DFT results

Q: What does ωB97M-V//ωB97X-D3(BJ) give for gaseous AlMe2Et (name: ethyldimethylaluminium)?
A: The C 2p character of the orbital vacated on vertical ionization is 73 %, the H 1s character of the orbital vacated on vertical ionization is 12 %, the Al 3p character of the orbital vacated on vertical ionization is 8 %, the C 2s character of the orbital vacated on vertical ionization is 4 % and the hole-orbital RMS radius (vertical ionisation) is 2.0 Å.